Calculated properties

r2SCAN+rVV10 run on bare Ir(111), surface Ir atom (bonded to 9 Ir, and to C and Co of the adsorbate; 0.2 Å above the adsorbate-free surface's top heavy atom; one of 2 alike) beside the adsorbed product of the step CoCp(CO)2 → Co(C5H5)(CO)* + CO*, coverage 0.98 per nm² (remark: the product may have lower forms) finished: d_min(Ir–Ir) = 2.68 Å, longest Ir–Ir bond length = 2.83 Å, Ir–C bond length to the adsorbate = 2.09 Å, Ir–Co bond length to the adsorbate = 2.68 Å